- MoFeF6 in P2/c: r2SCAN+U volume 13.3 A^3/atom
- ZrTa2O6 in P21/c: r2SCAN volume 12.1 A^3/atom
- SrGa2Sn3 in Cmcm: r2SCAN volume 28.7 A^3/atom
- ordered Hg0.75Cd0.25O in R-3m: r2SCAN+rVV10 volume 16.6 A^3/atom